{"compound": "low-density amorphous structure of InGaZnO₄ at 4.75 grams per cubic centimetre", "system": "H atom (neighbours Zn at 1.78 Å (which has 3 O), In at 1.97 Å (5 O), Zn at 1.97 Å (3 O); nearest O at 2.72 and 2.74 Å) at an O vacancy holding one H (charge +1; as H on metal; the missing O was bonded to 1 In and 3 Zn; nearest metals Zn at 1.9 Å, In at 1.9 Å, Zn at 2.0 Å, Zn at 3.1 Å and Zn at 3.2 Å)", "method": "HSE06 on r²SCAN geometries", "remark": "such values missed their lab check, which had only other elements; a learned potential made the glass", "²H quadrupole coupling constant C_Q [MHz]": -0.040, "EFG tensor asymmetry": 0.80}